DFT results

| Compound | Symmetry | Case | Method | Remark | Result |
|---|---|---|---|---|---|
| monoclinic HfO2 | - | tungsten–hydrogen complex (W(Hf)–H(i)), charge 0, spin 1/2, about C1 symmetry, nucleus: Hf with 7 O at 2.06 to 2.25 Å, 3.5 Å from the atom with the most spin | PBEsol on HSE06 geometries | - | net spin within the atom's Voronoi cell 0.005 electrons |
| 4H-CSi | #186 | magnesium–scandium complex (Mg(Si)–Sc(Si)), 4H polytype, charge 0, spin 3/2, on the hexagonal site of Si and the quasi-cubic site of Si, about Cs symmetry, nucleus: Si with 4 C at 1.82 to 1.88 Å, 3.95 Å from the atom with the most spin, mean of 2 alike | r2SCAN on HSE06 geometries | the ground state is unsure | net spin within the atom's Voronoi cell 0.003 electrons |
| alpha-Al2O3 | R-3c | N on O's site next to interstitial Cu, charge -1, spin 1/2, about C1 symmetry, nucleus: Cu with 1 N at 1.93 Å, 3 O at 2.01 to 2.29 Å and 2 Al at 2.12 to 2.25 Å, part of the defect, 2.12 Å from the atom with the most spin | HSE06 hybrid DFT | this charge is never the stable one | net spin within the atom's Voronoi cell 0.239 electrons; s contribution to the site's PAW-sphere spin magnetisation 0.096 electrons; p-orbital spin population in the atom's PAW sphere 0.040 electrons; d-orbital spin population in the atom's PAW sphere 0.008 electrons |
| ordered Hf0.5Zr0.5O2 | #7 | fluorine–lanthanum complex (F(O)–La(Zr)), polar orthorhombic phase, Hf and Zr in alternate (001) planes, charge -1, spin 1/2, on the O site with 1 Hf and 2 Zr at a mean 2.11 Å, about C1 symmetry, nucleus: F with 1 Zr at 2.17 Å, 1 Hf at 2.18 Å and 1 La at 2.45 Å, part of the defect, 2.17 Å from the atom with the most spin | HSE06 hybrid DFT | this charge is never the stable one | net spin within the atom's Voronoi cell 0.022 electrons; p-orbital spin population in the atom's PAW sphere 0.002 electrons |
| hexagonal La2O3 | #164 | vacancy–hydrogen complex (V(O)–H(i)), charge -3, spin 1, on the O site with 4 La at a mean 2.39 Å, about C3v symmetry, nucleus: La with 7 O at 2.34 to 2.76 Å, 4.02 Å from the atom with the most spin, mean of 6 alike | r2SCAN on HSE06 geometries | not fully relaxed | net spin within the atom's Voronoi cell 0.004 electrons |
| diamond (C) | - | substitutional vanadium atom, charge -1, spin 1, about Td symmetry, nucleus: C with 4 C at 1.54 Å, 3.56 Å from the atom with the most spin, mean of 6 alike | r2SCAN on HSE06 geometries | - | net spin within the atom's Voronoi cell 0.000 electrons |
| Si | - | gold–manganese complex (Au(Si)–Mn(i)), charge 0, spin 2, about Cs symmetry, nucleus: Si with 4 Si at 2.33 to 2.36 Å, 4.83 Å from the atom with the most spin, mean of 2 alike | r2SCAN on HSE06 geometries | sensitive to the k-mesh | net spin within the atom's Voronoi cell 0.023 electrons |
| cubic O3Y2 | - | vanadium replacing yttrium, charge -1, spin 3/2, on the Y site with 6 O at a mean 2.28 Å, about S6 symmetry, nucleus: Y with 6 O at 2.23 to 2.33 Å, 3.45 Å from the atom with the most spin, mean of 6 alike | PBEsol on HSE06 geometries | - | net spin within the atom's Voronoi cell 0.005 electrons |
| HfSiO4 | I41/amd | N on O's site next to Si on Hf's site, charge -2, spin 1/2, about C1 symmetry, nucleus: N with 2 Si at 1.65 to 1.68 Å and 1 Hf at 2.15 Å, part of the defect, 1.68 Å from the atom with the most spin | r2SCAN on HSE06 geometries | - | net spin within the atom's Voronoi cell 0.062 electrons |
| rutile TiO2 | P42/mnm | Co on Ti's site, charge +1, spin 1, about C1 symmetry, nucleus: Ti with 6 O at 1.82 to 2.17 Å, 2.17 Å from the atom with the most spin | DD-PBE0 on HSE06 geometries | this charge is never the stable one | net spin within the atom's Voronoi cell -0.013 electrons |
| GaN | - | rhodium at an interstitial site (Rh(i)), charge 0, spin 1/2, about C1 symmetry, nucleus: N with 3 Ga at 1.85 to 2.10 Å and 1 Rh at 1.92 Å, 1.92 Å from the atom with the most spin | r2SCAN on HSE06 geometries | - | net spin within the atom's Voronoi cell 0.261 electrons |
| zinc-blende Si0.5Ge0.5 | - | cobalt at an interstitial site (Co(i)), an ordered alloy, charge +1, spin 1, about Td symmetry, nucleus: Si with 4 Ge at 2.40 Å, 4.61 Å from the atom with the most spin, mean of 12 alike | PBEsol on HSE06 geometries | - | net spin within the atom's Voronoi cell 0.013 electrons |
| monoclinic O2Zr | #14 | fluorine–nitrogen complex (F(O)–N(O)), charge +1, spin 1/2, on the O site with 3 Zr at a mean 2.09 Å and the O site with 3 Zr at a mean 2.09 Å, about C1 symmetry, nucleus: Zr with 5 O at 2.05 to 2.22 Å, 1 N at 2.13 Å and 1 F at 2.35 Å, 2.13 Å from the atom with the most spin | DD-PBE0 on HSE06 geometries | this charge is never the stable one | net spin within the atom's Voronoi cell -0.005 electrons |
| GaP | - | nitrogen–oxygen complex (N(P)–O(P)), charge 0, spin 1/2, about Cs symmetry, nucleus: P with 4 Ga at 2.35 to 2.38 Å, 5.51 Å from the atom with the most spin | r2SCAN on HSE06 geometries | - | net spin within the atom's Voronoi cell 0.015 electrons |
| β-Ga2O3 | #12 | palladium replacing gallium (Pd(Ga)), charge -1, spin 1, on the Ga site with 6 O at a mean 2.00 Å, about Cs symmetry, nucleus: Ga with 4 O at 1.84 Å, 3.29 Å from the atom with the most spin | DD-PBE0 on HSE06 geometries | - | net spin within the atom's Voronoi cell 0.000 electrons |
| InP | - | selenium–vacancy complex (Se(P)–V(P)), charge +1, spin 1/2, about C1 symmetry, nucleus: P with 4 In at 2.54 to 2.57 Å, 6.46 Å from the atom with the most spin | PBEsol on HSE06 geometries | this charge is never the stable one | net spin within the atom's Voronoi cell 0.056 electrons |